crystal	symmetry	system	functional	remark	defect formation energy [eV]
Zr3MoC4	R-3m	neutral O at an interstitial site, 32-atom cell, from the pure elements	r2SCAN	-	0.48
LuAsO4	I4_1/amd	neutral Lu vacancy, 48-atom cell, from the pure elements	PBE	doubtful: it includes the strain energy of another functional's geometry	15.33
Y2Ru2O7	Fd-3m	neutral O vacancy (next to 4 Y), 44-atom cell, from the pure elements	PBE	doubtful: it includes the strain energy of another functional's geometry	5.52
Sn2Ge5Si5	Pm	neutral Ge vacancy (site 3 of 5), 24-atom cell, from the pure elements	MACE-MPA-0 (machine-learned potential)	-	2.15